Calculations on Cr3AuO8 in C2/m with r2SCAN+U yield a largest on-site spin moment (sphere-integrated) of 2.30 μ_B.

With r2SCAN+rVV10, we obtain for C15H13ClN2O3 in P-1 an electron effective mass m* of 2.70 m_0.

With r²SCAN, we obtain for RuMnCr2 in P4mm a magnetization M of 0.77 μ_B/atom.

Calculations on LaYRu2Sn2 in Cm with r²SCAN yield a free-carrier plasma energy without interband screening of 1.82 eV, a smallest principal value of unscreened ħω_p of 1.52 eV, an energy of the lowest plasmon mode of 13.69 eV, an opaque-surface solar absorptance α_sol of 47 %, a visible light transmittance of a 10 nm film of 26 % and an energy width ΔE of the hyperbolic window of 0.00 eV.

With r²SCAN, we obtain for GaPtRuSc in F-43m a L* of 73, a CIE a* of 2, a yellowness (b*) of 3 and a chroma C* of 4.

With r2SCAN+rVV10, we obtain for ZrPbTl2S4 in C2/c a Zr quadrupolar coupling magnitude of 2.76 MHz and a highest zero-field quadrupole resonance frequency of the Zr nuclei of 0.828 MHz.

Calculations on NbNiCsO2F4 in C2 with r2SCAN+U yield a Nb quadrupolar coupling magnitude of 106 MHz and a highest zero-field quadrupole resonance frequency of the Nb nuclei of 17.0 MHz.

Calculations on RhNiO2 in R-3m with HSE yield a max. abs. magnetic moment per Ni atom (within atomic spheres) of 1.50 μ_B, a max. abs. magnetic moment per Rh atom (within atomic spheres) of 0.90 μ_B and a max. abs. magnetic moment per O atom (within atomic spheres) of 0.11 μ_B.

With r²SCAN, we obtain for AuCu4Mn in Cmmm a DOS at EF of 0.34 per eV per atom.

Calculations on CuCaF4 in I4/mcm with r²SCAN yield a B/G of 2.28, a longitudinal wave velocity of 5.90 km/s, a sound velocity vT (shear mode) of 3.11 km/s, an average sound velocity of 3.47 km/s, a Debye temperature θD of 446 K and a theoretical minimum κL of 1.3 W/m-K.

Calculations on Th6NiCl15 in Im-3m with r2SCAN+rVV10 yield a 3d-projected local density of states at the Fermi level per eV per nickel atom of 0.67, a 6d-projected local density of states at the Fermi level per eV per thorium atom of 0.48, a 5f-projected local density of states at the Fermi level per eV per thorium atom of 0.086 and a 3p-projected local density of states at the Fermi level per eV per chlorine atom of 0.018.

With r2SCAN+rVV10, we obtain for Cs2RbAgBr5 in Cmc21 an Ag–Br nearest-neighbor distance of 2.57 Å, a Rb–Br nearest-neighbor distance of 3.46 Å and a Cs–Br nearest-neighbor distance of 3.51 Å.

With r2SCAN+rVV10, we obtain for C10H9Cl4N3Pt in P21/m an effective mass of electrons in the [101] direction of 0.23 m_0 and an electron effective mass along [010] of 16 m_0.

With r²SCAN, we obtain for Zn2NiMg8 in C2/m a reflectance (λ = 450 nm) of 79 %, a reflectance (λ = 550 nm) of 79 %, a reflectance (λ = 633 nm) of 78 % and a reflectance (λ = 650 nm) of 78 %.

Calculations on BiSr6Sb2I3 in C2/m with r2SCAN+rVV10 yield a V/N of 39.6 Å3/atom.

Calculations on NiFeY in Imma with r²SCAN yield a G of 47.0 GPa, an elastic modulus of 122 GPa, a negative ratio of transverse to axial strain of 0.30, a mass per unit volume of 7.00 g/cm3, a bulk modulus −V(∂P/∂V) of 102 GPa and a Ranganathan–Ostoja-Starzewski anisotropy index of 0.33.

With r2SCAN+rVV10, we obtain for Tl4CeTe4 in C2/m a mean Bader atomic volume of thallium of 33.4 Å3, a mean Bader atomic volume of cerium of 21.5 Å3 and a mean Bader atomic volume of tellurium of 41.0 Å3.

Calculations on ScZrCo2 in Fm-3m with r²SCAN yield a ΔHf of -0.34 eV/atom.

Calculations on Rb3NaPd2As2 in Pm with r2SCAN+rVV10 yield a spontaneous magnetization of 0.022 T and a spin polarization ratio at the Fermi level of -6 %.

With r²SCAN, we obtain for HfRuPtZn in F-43m an unscreened plasma frequency of 2.59 eV, an rms Fermi velocity ⟨v_F²⟩^(1/2) of 7.10 ×10⁵ m/s and a bulk resistivity × electron mean free path of 53.7 ×10⁻¹⁶ Ω m².

Calculations on InTl5O4 in C2/m with r2SCAN+rVV10 yield a mean Bader atomic volume of thallium of 27.0 Å3, a mean Bader atomic volume of indium of 11.9 Å3 and a mean Bader atomic volume of oxygen of 13.0 Å3.

Calculations on Al2Nb4CN in P-3m1 with r²SCAN yield an interband imaginary permittivity ε″ at 0.5 eV of 39, an interband imaginary permittivity ε″ at 0.75 eV of 28, an interband imaginary permittivity ε″ at 1 eV of 26, an interband imaginary permittivity ε″ at 1.25 eV of 24, an interband imaginary permittivity ε″ at 1.5 eV of 26 and an interband imaginary permittivity ε″ at 2 eV of 20.

With r2SCAN+rVV10 shifted to the HSE06 gap, we obtain for PaAlBa2S6 in Fm-3m a long-wavelength limit of the optical refractive index n∞ of 2.49, an ε_inf of 6.18, a n(589 nm) of 2.67, a lowest photon energy with direct absorption coefficient α_dir ≥ 1 μm⁻¹ of 2.91 eV, a theoretical absorption onset energy minus bandgap of 0.61 eV and a lowest photon energy with direct absorption coefficient α_dir ≥ 10 μm⁻¹ of 3.05 eV.

With r²SCAN, we obtain for Mg7Sc6 in R-3m a mean Bader atomic volume of scandium of 20.9 Å3 and a mean Bader atomic volume of magnesium of 19.6 Å3.

Calculations on Ca3IrIn3Sn2 in P-62m with r²SCAN yield a number of 5s electrons per tin atom in filled states of 1.5, a mean energy of the filled tin 5s states measured from the Fermi level of -7.16 eV, a number of 5p electrons per tin atom in filled states of 3.5 and a mean energy of the filled tin 5p states measured from the Fermi level of -1.86 eV.

Calculations on Ba2Ge2Bi in Cmmm with r2SCAN+rVV10 yield a Ge quadrupolar coupling magnitude of 50.5 MHz, a highest zero-field quadrupole resonance frequency of the Ge nuclei of 8.42 MHz, a bismuth electric field gradient (Vzz) of 111 ×10²¹ V/m², an asymmetry parameter η of the Bi EFG tensor of 0.14, a Bi quadrupolar coupling magnitude of 1133 MHz and a highest zero-field quadrupole resonance frequency of the Bi nuclei of 189 MHz.

With r²SCAN, we obtain for Ru3Ta in P63/mmc a reflection dip wavelength λ_dip of 480 nm and a reflectivity at the dip wavelength of 58 %.

With r2SCAN+U, we obtain for La16Ni8O33 in I-4 (remark: metallic, and in good metals electrons carry most of the heat) a B/G of 1.96, a longitudinal wave velocity of 5.65 km/s, a sound velocity vT (shear mode) of 3.11 km/s, an average sound velocity of 3.47 km/s, a Debye temperature θD of 435 K and a theoretical minimum κL of 1.2 W/m-K.

With r²SCAN, we obtain for PtIr2Mg3La3 in P-62m a number of 5d electrons per platinum atom in filled states of 9.3 and a mean energy of the filled platinum 5d states measured from the Fermi level of -3.42 eV.

With r²SCAN, we obtain for Zn3Pd2La2 in C2/m a real part of the dielectric function at 633 nm of -4.5 and an imaginary part of the dielectric constant at a wavelength of 633 nm of 18.

With r²SCAN, we obtain for Ag2Co2Y5 in P-1 a dNN(Co–Co) of 2.17 Å, an Y–Co nearest-neighbor distance of 2.87 Å and an Y–Ag nearest-neighbor distance of 2.97 Å.

With r2SCAN+U, we obtain for srebrodolskite (dicalcium ferrite) a largest on-site spin moment (sphere-integrated) of 3.89 μ_B, an average spin splitting in the highest 1 eV of occupied states of 0.007 eV, a mean spin-splitting energy over the first 1 eV of the unoccupied bands of 0.009 eV and a total energy of the lowest non-AM ordering minus that of the lowest AM ordering of 44 meV per magnetic atom. When Ca2Fe2O5 (Pnma) is measured, the ordered moment is 4.5 μB (for Fe, 4.2 K).